Calculated properties

Within DFT (r2SCAN), a Si vacancy near the interface of SiO2 on Si0.75Ge0.25(110) strained to Si (0.8 Å into the Si0.75Ge0.25 from interface 1, at a site bonded to 1 O + 3 Si) (remark: one site in one model; includes a wider rearrangement of the stack; a charge may be bound only by the small cell; the same calculation in HSE06 missed its lab check) is found to have a transition level above valence band of Si0.75Ge0.25 (0/-1) of 0.21 eV.